Calculations on interstitial O near the interface of amorphous SiO2 on amorphous InGaZnO4 (5.7 Å into the amorphous InGaZnO4 from interface 1, bonded to 1 In + 1 O + 1 Zn at charge +2, bonded to 2 Ga + 1 In + 1 Zn at charge -2) with r²SCAN (remark: one site in one model; a metastable level in HSE06; the glass itself may hold the carrier; includes a wider rearrangement of the stack; the defect moves or rebonds away from this site; not converged with the cell's size; its depth differs with its charge; the same calculation in HSE06 missed its lab check) yield an Et − Ev (-1/-2), a-InGaZnO4 of 0.70 eV.